Computed values

Formula & Case & Theory & Remark & Net Co growth per cycle (100 °C) [atoms/nm²] & Net Si growth per cycle (100 °C) [atoms/nm²] \\
\hline
thermal-mode ALD of CoSi, step 1 Co2(CO)8, step 2 Si3H8, on the CoSi(100) growth surface with both Co and Si in the terminating layer & doses: 10 Pa for 2 s then 100 Pa for 10 s, with 5 s purges & a mean-field microkinetic model on rev-vdW-DF2 (worse than guessing on published processes) & this model missed its lab check; growth from the precursor alone may be false; the model has no sink for the precursor's carbon, so any that stays limits growth; self-limited growth, off the film's composition, with solid SiC favoured & 0.92 & 1.8 \\
thermal ALD of CoSi2 on Si-terminated CoSi2(111) using Co2(CO)8, SiCl4 and H2 in sequence & doses: 10 Pa for 2 s then 100 Pa for 10 s then 100 Pa for 10 s, with 5 s purges & a mean-field microkinetic model on r2SCAN+rVV10//rev-vdW-DF2 (worse than guessing on published processes) & this model missed its lab check; growth from the precursor alone may be false; the model has no sink for the precursor's carbon, so any that stays limits growth; no growth of CoSi2, with solid SiC favoured; that may be false, as this functional puts deposition too far uphill & 0.00 & 0.00 \\